First-principles data

1. CsIF6 (cesium hexafluoroiodate(V)) in R-3m, No. 166: PET-MAD-S 1.6 (machine-learned potential) elastic constant C44 6.57 GPa, Poisson's ratio (Hill average) 0.303, longitudinal speed of sound in a polycrystal 2.335 km/s, transverse speed of sound in a polycrystal 1.242 km/s, elastic Debye temperature 153.0 K
2. niobium vanadium indium carbide NbVInC in P-3m1, No. 164: SevenNet-l3i5 (machine-learned potential) elastic constant C44 60.33 GPa, Poisson's ratio (Hill average) 0.335, longitudinal speed of sound in a polycrystal 5.781 km/s, transverse speed of sound in a polycrystal 2.879 km/s, elastic Debye temperature 391.0 K
3. barium bismuth bromide Ba2BiBr in R-3m, No. 166: PET-OMAD-S (machine-learned potential) elastic constant C44 16.99 GPa, Poisson's ratio (Hill average) 0.248, longitudinal speed of sound in a polycrystal 2.650 km/s, transverse speed of sound in a polycrystal 1.535 km/s, elastic Debye temperature 146.3 K
4. intermetallic RhCu5 in R32, No. 155: PET-OMat-S (machine-learned potential) elastic constant C44 40.23 GPa, Poisson's ratio (Hill average) 0.353, longitudinal speed of sound in a polycrystal 4.872 km/s, transverse speed of sound in a polycrystal 2.321 km/s, elastic Debye temperature 336.4 K
5. intermetallic Zr2Fe3Ni in R-3m, No. 166: EAM (force field) (remark: not the ground state) elastic constant C44 92.65 GPa, Poisson's ratio (Hill average) 0.292, longitudinal speed of sound in a polycrystal 6.145 km/s, transverse speed of sound in a polycrystal 3.330 km/s, elastic Debye temperature 463.1 K
6. iron rhodium silicide Fe3RhSi4 in R3, No. 146: HSE06 (remark: doubtful) elastic constant C44 103.8 GPa, Poisson's ratio (Hill average) 0.245, longitudinal speed of sound in a polycrystal 6.820 km/s, transverse speed of sound in a polycrystal 3.965 km/s, elastic Debye temperature 574.4 K
7. intermetallic Hf2NbGa2 in P4/mbm, No. 127, lattice parameters set to Ta2NbGa2 values: PET-OMat-S (machine-learned potential) elastic constant C44 128.7 GPa, Poisson's ratio (Hill average) 0.297, longitudinal speed of sound in a polycrystal 5.238 km/s, transverse speed of sound in a polycrystal 2.812 km/s, elastic Debye temperature 364.6 K
8. vanadium palladium arsenide VPd5As in P4/mmm, No. 123: PBEsol elastic constant C44 79.23 GPa, Poisson's ratio (Hill average) 0.342, longitudinal speed of sound in a polycrystal 5.127 km/s, transverse speed of sound in a polycrystal 2.510 km/s, elastic Debye temperature 339.6 K
9. lutetium yttrium aluminum oxide Lu2YAlO6 in R-3, No. 148: SevenNet-0 (machine-learned potential) elastic constant C44 50.22 GPa, Poisson's ratio (Hill average) 0.271, longitudinal speed of sound in a polycrystal 5.551 km/s, transverse speed of sound in a polycrystal 3.111 km/s, elastic Debye temperature 442.5 K
10. barium yttrium manganese oxide BaYMn2O6 in P4/mmm, No. 123: MACE-MPA-0 (machine-learned potential) elastic constant C44 88.97 GPa, Poisson's ratio (Hill average) 0.262, longitudinal speed of sound in a polycrystal 6.801 km/s, transverse speed of sound in a polycrystal 3.861 km/s, elastic Debye temperature 557.9 K
11. Nb2MoWSe10 in P-4m2: PET-OMAD-S (machine-learned potential) elastic constant C44 15.47 GPa, Poisson's ratio (Hill average) 0.336, longitudinal speed of sound in a polycrystal 3.514 km/s, transverse speed of sound in a polycrystal 1.748 km/s, elastic Debye temperature 192.4 K
12. YSb2O4Cl in P4/mmm, No. 123: MACE-MPA-0 (machine-learned potential) elastic constant C44 20.01 GPa, Poisson's ratio (Hill average) 0.295, longitudinal speed of sound in a polycrystal 4.840 km/s, transverse speed of sound in a polycrystal 2.612 km/s, elastic Debye temperature 346.1 K
13. intermetallic MgIn2 in I4/mmm, No. 139: r2SCAN elastic constant C44 -4.04 GPa
14. intermetallic Mg2Hf2Ti in I4/mmm, No. 139: PET-OMat-S (machine-learned potential) elastic constant C44 56.78 GPa, Poisson's ratio (Hill average) 0.262, longitudinal speed of sound in a polycrystal 4.000 km/s, transverse speed of sound in a polycrystal 2.272 km/s, elastic Debye temperature 271.5 K
15. intermetallic Pt2Pd3Cu in P4/mmm, No. 123: EAM (force field) elastic constant C44 84.58 GPa, Poisson's ratio (Hill average) 0.364, longitudinal speed of sound in a polycrystal 4.323 km/s, transverse speed of sound in a polycrystal 2.000 km/s, elastic Debye temperature 276.4 K
16. intermetallic CoPtNi2 in I-4m2, No. 119: EAM (force field) elastic constant C44 96.92 GPa, Poisson's ratio (Hill average) 0.358, longitudinal speed of sound in a polycrystal 4.630 km/s, transverse speed of sound in a polycrystal 2.175 km/s, elastic Debye temperature 321.9 K